DFT-PBEsol run on ordered Hg0.5Cd0.5S (space group No. 156) finished: Hill-averaged shear modulus G_H = 16.47 GPa, modulus of elasticity (Hill average) = 45.31 GPa, C11 = 84.71 GPa, C12 = 52.94 GPa, C13 = 44.39 GPa
MACE-MPA-0 (machine-learned potential) run on Ag3Cu3Ga2 (space group No. 187) finished: Hill-averaged shear modulus G_H = 27.76 GPa, modulus of elasticity (Hill average) = 76.11 GPa, C11 = 128.7 GPa, C12 = 78.10 GPa, C13 = 79.86 GPa, C33 = 152.3 GPa